According to PBEsol, RbCdClBr2 (P21/m) (+0.75% biaxial strain in the (001) plane) has a lowest optical phonon at the zone centre (negative if imaginary) of 35.90 cm⁻¹, a mean electronic relative permittivity of 3.330 and a long-wavelength refractive index (mean over directions) of 1.825.